At the EAM (force field) level, CoNi₅ [No. 65] shows a G_Hill of 69.36 GPa, a Young's modulus (Voigt–Reuss–Hill average) of 180.6 GPa, a polycrystalline Poisson's ratio ν (Hill average) of 0.302, a polycrystalline longitudinal sound velocity of 5.350 km/s, a vt (polycrystal) of 2.848 km/s and a Debye temperature ΘD from the average sound velocity of 420.9 K.
At the SevenNet-l3i5 (machine-learned potential) level, Sn substituting for Ga (site 3 of 3) in Ca2Cu3ZnGa4 [P-4m2] (1 in 16) shows a substitution energy of 0.05 eV.
At the DFT-PBEsol level, the (010) surface of InAlBP3 [Imm2] (3.7 Å film) shows a VBM depth below vacuum of 4.84 eV.
According to DFT-HSE06, the Pd₂AsSe (001) surface [No. 14] (d_slab = 14.2 Å) (remark: doubtful: it includes the strain energy of another functional's geometry) has a surface energy of 0.70 J/m2.
According to DFT-PBEsol, the IrCoAl₂ (110) surface [No. 123] (d_slab = 6.2 Å) has a vacuum work function of 5.02 eV.
According to DFT-r2SCAN, AgGa₄Al₃ [No. 12] has a length of lattice vector a of 20.48 Å, a unit-cell parameter b of 2.793 Å, a lattice parameter c of 4.899 Å, a mass per unit volume of 5.558 g/cm³, a mean distance to the closest neighbouring atom of 2.711 Å and an interaxial angle β in the conventional cell of 94.05 °.
At the DFT-HSE06 level, the V₃Mo₈ (100) surface [No. 12] (d_slab = 4.7 Å) shows a vacuum work function of 4.22 eV.
According to DFT-PBEsol, the neutral Asᵢ defect in Hf₃ZrSb₂As₂ [No. 156] (simulation box of 32 atoms) has a density of electronic states g(E) within roughly 0.4 eV on either side of the Fermi level of 0.372 states/eV per atom.
At the DFT-HSE06 level, BaIr [No. 166] shows a density of electronic states g(E) within roughly 0.2 eV on either side of the Fermi level of 0.561 states/eV per atom, a spin polarisation near the Fermi level of -27.53 % and a maximum atom-resolved spin moment of 0.566 μB.
At the DFT (LDA) level, TaMnNi3Rh3 [Amm2] shows a density of electronic states g(E) within roughly 0.4 eV on either side of the Fermi level of 1.063 states/eV per atom, a spin polarisation near the Fermi level of 19.48 % and a maximum atom-resolved spin moment of 3.150 μB.
According to PBEsol0, Ca substituting for Zn in Cu2ZnGeTe4 [I-4] (1 in 4) has a computed energy of the lowest unoccupied state relative to the highest occupied state of 1.395 eV.
At the DFT-r2SCAN level, Ti₃AsSe₃ [No. 176] shows a heat of formation of -1.28 eV atom⁻¹.